Computed values

- clean monoclinic HfO2(-111) surface, surface Hf atom (bonded to 6 O, and to F of the adsorbate; 1.1 Å below the adsorbate-free surface's top heavy atom) beside intact adsorbed ClF3, areal coverage of 0.76 per square nanometer: r2SCAN+rVV10 (remark: at best metastable, as a reacted form is lower) min. Hf-O bond distance 2.06 Å, distance from Hf to its farthest bonded O neighbor 2.32 Å, hafnium–fluorine bond distance to the adsorbate 2.20 Å